Simulation summary

DFT-PBEsol run on Ru5Si3 (space group Pbam), ε_biax = +1.6% in the (001) plane finished: E(ε) − E(0) = 7.335 meV per atom, mean in-plane stress σ_∥ (positive = tensile) = 5.702 GPa
DFT-PBEsol run on Hg3Zn3S5Se (space group P3m1), ε_biax = -1% in the (0001) plane finished: E(ε) − E(0) = 1.556 meV per atom, mean in-plane stress σ_∥ (positive = tensile) = -1.075 GPa
PET-OMat-S (machine-learned potential) run on Co2Pd (space group P-3m1), under uniaxial strain of +1.5% in the [0001] direction, other dimensions fixed finished: E(ε) − E(0) = 2.879 meV per atom, uniaxial normal stress (compression negative) = 4.792 GPa
PET-OMAD-S (machine-learned potential) run on ScCdInO4 (space group R3m), ε_biax = -2% in the (11-20) plane finished: E(ε) − E(0) = 5.481 meV per atom, mean in-plane stress σ_∥ (positive = tensile) = -3.150 GPa
DFT-PBEsol run on Ga5AlN6 (space group P3m1), (0001) biaxial strain, ε_∥ = +2.4%, ε_⊥ = 0 finished: E(ε) − E(0) = 18.00 meV per atom, mean in-plane stress σ_∥ (positive = tensile) = 10.34 GPa
PET-OMAD-S (machine-learned potential) run on tetragonal BaTiO3 (space group P4mm), ε_[001] = -0.5%, uniaxial finished: E(ε) − E(0) = 0.087 meV per atom, uniaxial normal stress (compression negative) = -0.467 GPa
SevenNet-0 (machine-learned potential) run on Cu2InAlO4 (space group C2/m), ε_biax = +1% in the (001) plane finished: E(ε) − E(0) = 1.961 meV per atom, mean in-plane stress σ_∥ (positive = tensile) = 2.557 GPa
DFT-PBEsol run on Cs2AgBiBr6 (space group P4/mmm), under uniaxial strain of +4.5% in the [100] direction, other dimensions fixed finished: E(ε) − E(0) = 9.593 meV per atom, uniaxial normal stress (compression negative) = 1.863 GPa